First-principles data

r2SCAN predicts that RhMnTe (space group F-43m) has an atomic volume of 19 Å³/atom. SCAN predicts that double perovskite BiLuBa2O6 has an atomic volume of 16 Å³/atom. HSE06+D3 predicts that TiSeS4 (space group P2/m) (-3.6% biaxial strain in the (100) plane) has an atomic volume of 19 Å³/atom. PBEsol predicts that AlCo5 (space group P4/mmm) has an atomic volume of 11 Å³/atom.